Calculated properties

DD-PBE0 on HSE06 geometries predicts that the point defect N(i) in β-Si3N4 (P63/m) (charge 0, spin 1/2, about Cs symmetry, nucleus: Si with 4 N at 1.68 to 1.71 Å, 1.68 Å from the atom with the most spin) (remark: the isotropic part lacks core polarization) has a ²⁹Si Fermi contact term of 17.5 MHz and a silicon-29 dipolar hyperfine coupling constant (A∥ − A_iso)/2 of -1.13 MHz. DD-PBE0 on HSE06 geometries gives the V(C)–As(Si) complex in 4H-SiC (P63mc) (4H polytype, charge 0, spin 1/2, on the hexagonal site of Si and the quasi-cubic site of C, about Cs symmetry, nucleus: Si with 3 C at 1.87 to 1.98 Å, 3.04 Å from the atom with the most spin, mean of 2 alike) (remark: the isotropic part lacks core polarization) a ²⁹Si Fermi contact term of -33.6 MHz and a silicon-29 dipolar hyperfine coupling constant (A∥ − A_iso)/2 of -5.56 MHz. r²SCAN on HSE06 geometries gives the Si(i)–Ge(Si) complex in Si (charge -1, spin 1/2, about Cs symmetry, nucleus: Si with 4 Si at 2.33 to 2.35 Å, 3.99 Å from the atom with the most spin, mean of 2 alike) (remark: probably depends on the cell's size; sensitive to the k-mesh; the isotropic part lacks core polarization) a ²⁹Si Fermi contact term of -35.7 MHz and a silicon-29 dipolar hyperfine coupling constant (A∥ − A_iso)/2 of -0.37 MHz. HSE predicts that the point defect Ga(Si) in α-quartz SiO2 (P3221) (charge 0, spin 1/2, about C1 symmetry, nucleus: Si with 4 O at 1.59 to 1.69 Å, 1.69 Å from the atom with the most spin) (remark: HSE06, which gave the structure, may spread the hole too far; the isotropic part lacks core polarization) has a ²⁹Si Fermi contact term of 33.3 MHz and a silicon-29 dipolar hyperfine coupling constant (A∥ − A_iso)/2 of -0.87 MHz. PBEsol on HSE06 geometries gives a vacancy of O in Si2N2O (Cmc21) (charge +1, spin 1/2, about Cs symmetry, nucleus: Si with 3 N at 1.69 to 1.70 Å, with the most spin, mean of 2 alike) (remark: this charge is never the stable one; the isotropic part lacks core polarization) a ²⁹Si Fermi contact term of -179 MHz and a silicon-29 dipolar hyperfine coupling constant (A∥ − A_iso)/2 of -20.1 MHz.